{"compound": "otherwise H-terminated Si(001)-(2×1)", "system": "reaction SiH2I2(g) → SiH2I* + I* (dissociative adsorption) at neighbouring atoms of two dimers in one row (bare Si and bare Si), surface cell area 2.36 nm²", "method": "rev-vdW-DF2//r2SCAN+rVV10", "remark": "not checked against measurements", "binding energy before reaction (negative if bound) [eV]": -0.73, "energy of the product relative to the separated reactants [eV]": -2.84}
{"compound": "α-cristobalite SiO2(101) with single silanols (one OH per surface Si) at 4.9 per nm²", "system": "reaction O-SnMe(NMe2)2* + O3 → O-Sn(NMe2)2(OOOMe)* (oxidant's insertion; following O-H* + SnMe(NMe2)3 → O-SnMe(NMe2)2* + HNMe2; the grafted Sn is bonded to one O of the surface), surface cell area 1.63 nm²", "method": "HSE06-D3(BJ)//r2SCAN+rVV10", "remark": "not checked against measurements; the surface has already gained unpaired spins", "binding energy before reaction (negative if bound) [eV]": -0.81}
{"compound": "β-Si3N4(0001) with NH2 and NH coverages of 6.0 and 6.0 nm⁻²", "system": "etch step (*N)2(*NH)Si(OCH3) + HF(g) → (*N)2(*NH)SiF + CH3OH(g) (HF replacing OCH3), 1.50 nm² supercell", "method": "RPBE//r2SCAN+rVV10", "remark": "not checked against measurements", "binding energy of the reactant to the surface (negative if bound) [eV]": -0.54}
{"compound": "clean GaAs(110), strained by +3.0% in its plane", "system": "reaction AsH3(g) → AsH2* + H* (dissociative adsorption; AsH2 goes to the Ga atom and H to the As atom) at two bonded surface atoms (bare Ga and bare As), 1.44 nm² cell", "method": "rev-vdW-DF2//r2SCAN+rVV10", "remark": "not checked against measurements", "binding energy before reaction (negative if bound) [eV]": -0.51, "energy of the product relative to the separated reactants [eV]": -0.65}